Calculated properties

We ran DFT-PBEsol on the (11-20) surface of CrCdO6I (P312) (10.2 Å film) (remark: not the ground state) and found that its magnetic moment per atom is 0.20 μB per atom.
When tetragonal SmNi₂Ge₂ (No. 139) is calculated with DFT-HSE06 (remark: doubtful: the run may have ended in a false, metastable or unconverged electronic or spin state), the magnetic moment per atom is 1.47 μB per atom.
When cubic Rb₂RuI₆ (No. 225) is calculated with DFT-HSE06, the magnetic moment per atom is 0.22 μB per atom.
When tetragonal Co₃PdNi₂ (No. 123) is calculated with DFT-HSE06, the magnetic moment per atom is 1.28 μB per atom.
We ran BEEF-vdW on orthorhombic CrMnO₂F₂ (No. 65) and found that its magnetic moment per atom is 1.17 μB per atom.
We ran PBEsol+SOC on the (001) surface of USb (Fm-3m) (18.3 Å film) and found that its magnetic moment per atom is 1.13 μB per atom.
We ran DFT-HSE06 on monoclinic WNbCr₂C₃ (No. 8) and found that its magnetic moment per atom is 0.49 μB per atom.
When L21 FeCo₂In is calculated with DFT-r2SCAN, the magnetic moment per atom is 1.38 μB per atom.
We ran DFT-PBEsol on the brannerite UTi₂O₆(0 1 0) surface (film thickness 5.6 Å) and found that its magnetic moment per atom is 0.22 μB per atom.
When the rhombohedral TiCo₂Al₂(112̄0) surface (No. 160) (film thickness 4.1 Å) is calculated with DFT-PBEsol (remark: doubtful: the cells may differ in a second way, such as a distortion that only some of them made, so their differences needn't come from the stated change), the magnetic moment per atom is 0.26 μB per atom.
When Fe5Pb (P2/m) is calculated with DFT-r2SCAN, the magnetic moment per atom is 2.14 μB per atom.
When the (100) surface of Pt7Ni4 (P-1) (9.1 Å film) is calculated with DFT-r2SCAN, the magnetic moment per atom is 0.60 μB per atom.